Calculated properties

Formula	Symmetry	Case	Theory	Carbon vacancy energy E_vac with the random-phase approximation (RPA) correction [eV]
Ti₄C₃N	Pm3̄m, No. 221	neutral V(C)	r²SCAN with the RPA's correction	0.77